DFT results

Q: What does r2SCAN give for Ni11Sb in P4/nmm (remark: the magnetic order is undecided)?
A: The net magnetization is 0.6 μB per atom.

Task: estimate the r²SCAN+rVV10 result for In2CrTe6 in C2/m.
Answer: atomic volume 33 A^3/atom

Q: What does r2SCAN give for Co4MnO8 in P21/c?
A: The ΔEf is -1.5 eV per atom.

Task: estimate the anisotropic Eliashberg theory in r²SCAN result for NbV2C in Cmcm.
Answer: anisotropic Migdal–Eliashberg critical temperature Tc calculated with r²SCAN 0.0 K

Q: What does r2SCAN give for Mn2Ga6P in Cmm2?
A: The D_calc is 5.89 g/cm³, the formation energy ΔEcp relative to the most competing phases is 87 meV atom⁻¹, the crystal binding energy relative to isolated atoms is 3.15 eV per atom and the density of states at the Fermi energy is 0.28 per eV per atom.

Task: estimate the r2SCAN result for Y2Sn2Te in Amm2.
Answer: ΔEf -0.8 eV per atom

Task: estimate the r2SCAN result for W2NiCu in P-3.
Answer: ΔEf 0.1 eV per atom

Q: What does r2SCAN give for Co2Ru5 in C2/m?
A: The atomic volume is 13 A^3/atom.

Q: What does r2SCAN give for Ni5B3 in P-1?
A: The atomic volume is 8 A^3/atom.

Q: What does r2SCAN give for BaVO3 in P63/mmc?
A: The max. atomic moment is 0.84 μB, the saturation magnetic polarisation Js is 0.18 T, the magnitude of the spin polarization at the Fermi level is 100 % and the energy advantage of parallel spin alignment over the best alternative arrangement is 33 meV per magnetic atom.

Task: estimate the r2SCAN result for cubic antiperovskite Ca3SnO.
Answer: net magnetization 0.0 μB per atom

Task: estimate the r2SCAN result for MgAl2TiO6 in P21.
Answer: calculated band gap 3.9 eV

Q: What does r2SCAN give for Au2AgGa in Pmc21?
A: The net magnetization is 0.0 μB per atom.

Q: What does r2SCAN give for Mg2BeSi3N6 in P1?
A: The average sound velocity vm is 7.11 km s⁻¹, the max. P-wave velocity VP over all directions is 11.22 km s⁻¹, the speed of the slowest acoustic mode in its slowest direction is 6.08 km s⁻¹, the polycrystalline acoustic impedance is 34.8 MRayl and the Cahill–Watson–Pohl κL,min at T = 300 K is 1.71 W/m-K.

Q: What does r2SCAN give for YScZrO5 in P-1?
A: The ΔEf is -3.8 eV per atom.

Task: estimate the r²SCAN+U result for Co2InAlO6 in P-1.
Answer: atomic volume 11 A^3/atom